[LDA] PtB (platinum monoboride) (space group #139), (100) surface plane, 5.7 Å thin film (remark: doubtful): mean density of states in a window of roughly ±0.2 eV centred on EF = 0.247 states/eV per atom
[LDA] CoGaRuV (space group #216), (110) surface plane, 8.2 Å thin film: mean density of states in a window of roughly ±0.2 eV centred on EF = 0.781 states/eV per atom, maximum local spin moment = 0.000 μB
[HSE06] AgTeSe4 (space group P2/c), (110) surface, 4.0 Å film: mean density of states in a window of roughly ±0.2 eV centred on EF = 0.221 states/eV per atom
[r2SCAN+SOC] MoRhPt (space group I4mm): mean density of states in a window of roughly ±0.2 eV centred on EF = 0.768 states/eV per atom, Fermi velocity averaged over the Fermi surface = 4.924 10⁵ m/s
[r2SCAN] Zr4N (space group Cmce), (110) surface, 8.4 Å film: mean density of states in a window of roughly ±0.2 eV centred on EF = 1.033 states/eV per atom
[r2SCAN] Y2C (space group Fd-3m), (001) surface, 5.1 Å film: mean density of states in a window of roughly ±0.2 eV centred on EF = 0.638 states/eV per atom
[HSE06+D3(BJ)] Au2SbF8 (space group C2/m), sheet, 1 layer (remark: doubtful: the k-mesh, or the interpolation on it, may be too coarse): mean density of states in a window of roughly ±0.2 eV centred on EF = 0.030 states/eV per atom
[r2SCAN] NiAu4 (space group I4/m), (100) surface, 9.5 Å film: mean density of states in a window of roughly ±0.2 eV centred on EF = 0.515 states/eV per atom
[PBEsol] Ag2Al4Ga (space group #166) (remark: doubtful): mean density of states in a window of roughly ±0.2 eV centred on EF = 0.314 states/eV per atom
[r2SCAN] CGa2Ta4 (space group #55), (100) surface plane, 3.6 Å thin film: mean density of states in a window of roughly ±0.2 eV centred on EF = 1.105 states/eV per atom
[HSE06] ZrTa2WC4, (11-20) film, about 8 Å thick, with Hf for the outermost Ta: mean density of states in a window of roughly ±0.2 eV centred on EF = 0.287 states/eV per atom
[r2SCAN] In3La3Rh2 (space group #189): mean density of states in a window of roughly ±0.2 eV centred on EF = 0.681 states/eV per atom
[r2SCAN] B4CrTa (space group #191), (11-20) surface plane, 6.1 Å thin film: mean density of states in a window of roughly ±0.2 eV centred on EF = 0.362 states/eV per atom, spin polarization near EF = 26.37 %, maximum local spin moment = 1.822 μB
[optB88-vdW] PtCuAl (space group F-43m), (110) surface, 4.1 Å film: mean density of states in a window of roughly ±0.2 eV centred on EF = 0.393 states/eV per atom
[r2SCAN] AgPtRu2 (space group #160): mean density of states in a window of roughly ±0.2 eV centred on EF = 0.818 states/eV per atom, Fermi velocity averaged over the Fermi surface = 5.071 10⁵ m/s
[rev-vdW-DF2] FeO3Pb (space group #148), ultrathin sheet, 1 ML: mean density of states in a window of roughly ±0.2 eV centred on EF = 0.651 states/eV per atom, spin polarization near EF = -100 %, maximum local spin moment = 1.622 μB
[r2SCAN] AgZn4 (space group #12), (110) surface plane, 10.5 Å thin film: mean density of states in a window of roughly ±0.2 eV centred on EF = 0.280 states/eV per atom
[TM] GePdTi (space group #186), (11-20) surface plane, 6.3 Å thin film: mean density of states in a window of roughly ±0.2 eV centred on EF = 0.940 states/eV per atom
[TASK] AuBaGe2 (space group #63), (001) surface plane, 8.9 Å thin film (remark: doubtful): mean density of states in a window of roughly ±0.2 eV centred on EF = 0.437 states/eV per atom
[v2-sregTM] NbCo3Al2 (space group P4/mmm), (101) surface, 10.6 Å film: mean density of states in a window of roughly ±0.2 eV centred on EF = 0.648 states/eV per atom
[TM] Pd3Ta (space group #11), (100) surface plane, 9.5 Å thin film: mean density of states in a window of roughly ±0.2 eV centred on EF = 0.623 states/eV per atom
[MS-PBEl] SiTaTe (space group #129), ultrathin sheet, 1 ML: mean density of states in a window of roughly ±0.2 eV centred on EF = 0.421 states/eV per atom
[r2SCAN] Ag2Te3 (space group Immm), (001) surface, 9.9 Å film (remark: doubtful): mean density of states in a window of roughly ±0.2 eV centred on EF = 0.213 states/eV per atom
[PBEsol] Pd2Al (space group I4/mmm), (101) surface, 14.1 Å film (remark: doubtful): mean density of states in a window of roughly ±0.2 eV centred on EF = 0.372 states/eV per atom
[HSE06] AlPd2Sr (space group #59), (100) surface plane, 8.6 Å thin film: mean density of states in a window of roughly ±0.2 eV centred on EF = 0.306 states/eV per atom
[BEEF-vdW] AuGa, (10-10)-oriented film, roughly 10 angstroms thick: mean density of states in a window of roughly ±0.2 eV centred on EF = 0.437 states/eV per atom
[PBEsol+SOC] Mn2SiTa (space group #225), (110) surface plane, 4.1 Å thin film: mean density of states in a window of roughly ±0.2 eV centred on EF = 0.827 states/eV per atom, maximum local spin moment = 1.654 μB, highest atom-resolved orbital moment mL in absolute value = 0.040 μB
[rev-vdW-DF2] CuRuZn2 (space group #225), (110) surface plane, 6.2 Å thin film (remark: doubtful: the average over energy may be far from the value at the Fermi level itself, and can even change the other way): mean density of states in a window of roughly ±0.2 eV centred on EF = 0.714 states/eV per atom
[GAM] Cu2GeTe3 (space group Imm2), (010) surface, 18.8 Å film: mean density of states in a window of roughly ±0.2 eV centred on EF = 0.166 states/eV per atom
[PBEsol] Mg5Zr4 (space group I4/mmm): mean density of states in a window of roughly ±0.2 eV centred on EF = 0.740 states/eV per atom, Voigt–Reuss–Hill shear modulus = 31.51 GPa, Hill-averaged Young's modulus = 80.33 GPa, elastic stiffness c11 = 98.45 GPa, elastic stiffness c12 = 24.69 GPa, elastic stiffness c13 = 52.92 GPa
[PBEsol] RhTi2W, (110)-oriented film, roughly 9 angstroms thick: mean density of states in a window of roughly ±0.2 eV centred on EF = 1.098 states/eV per atom
[HSE06] Hf2NZn, (11-20)-oriented film, thickness ≈ 10 Å, indices referred to the ordered cell, Cd substituted for the outermost Zn: mean density of states in a window of roughly ±0.2 eV centred on EF = 0.327 states/eV per atom